DFT results

GaZnCuTi in Pmmm by HSE06 -> theoretical band gap 0.00 eV
GeSi5C2 in Amm2, at 1.5 GPa by GGA-PBEsol -> density of states within about 0.2 eV of the Fermi level 0.153 states/eV per atom
Ag$_{2}$SrSiS$_{3}$Se in P1 by r2SCAN+SOC -> volume 22.8 Å³ per atom
Ni5Al3 in Cmmm by HSE12s (remark: without LO-TO splitting) -> top optical phonon 406 cm⁻¹
CuLi$_{3}$Ni$_{8}$ in P-3m1 by HSE06 -> theoretical band gap 0.00 eV
calcium orthostannate (Ca$_{2}$SnO$_{4}$) in Pbam, +1.5% (001) biaxial strain by rigid-ion Morse (force field) (remark: without LO-TO splitting) -> top optical phonon 706 cm⁻¹
Ta$_{2}$TiSi$_{2}$ in P4/mbm by HSE06 -> density of states within about 0.2 eV of the Fermi level 0.190 states/eV per atom
Ge$_{4}$S$_{7}$O in Cm by r2SCAN+rVV10 -> density 3.860 g/cm³, mean distance to the nearest neighbour 2.280 Å, lattice constant a 24.21 Å, lattice constant b 3.369 Å, lattice constant c 5.761 Å, β of the conventional cell 103.6 °
CaPdAlSi2 in I-4m2, +1.2% biaxial strain in the (100) plane by GGA-PBEsol -> volume 17.5 Å³ per atom
Sn4CdSe5 in I4/m by PET-OMAD-S (machine-learned potential) -> bulk modulus 54 GPa
niobium subcarbide (Nb$_{2}$C) in Pnnm by GGA-PBEsol -> energy of formation -0.57 eV per atom [experiment: Nb2C (phase not stated): formation enthalpy = -194.97 kJ/mol, or -0.67359 eV/atom (298 K)]
AlGa$_{2}$In$_{3}$P$_{6}$ in P-4m2 by r²SCAN -> theoretical smallest direct gap 1.598 eV
wurtz-stannite copper zinc silicon sulfide, under an applied pressure of 5 GPa by r²SCAN -> theoretical band gap 2.04 eV [experiment: Cu2ZnSiS4 (orthorhombic, wurtzite-derived, Pmn21) at ambient pressure: band gap = 3.04 eV]
AlNiMoTi in F-43m by GGA-PBEsol -> density of states within about 0.2 eV of the Fermi level 1.185 states/eV per atom, mean Fermi velocity 2.248 10⁵ m/s, shear modulus (Hill average) 61.00 GPa, Young's modulus (Hill average) 163.9 GPa, elastic constant C11 249.7 GPa, elastic constant C12 137.4 GPa
Sr$_{3}$Ba$_{3}$SSe$_{3}$Te$_{2}$ in Cm by PET-OMAD-S+D3(BJ) (machine-learned potential) -> energy of formation -1.99 eV per atom
Cu$_{2}$AgPS$_{4}$ in Pmn2$_{1}$, +2.4% strain along [010], no Poisson relaxation by GGA-PBEsol (remark: doubtful) -> static permittivity 11.1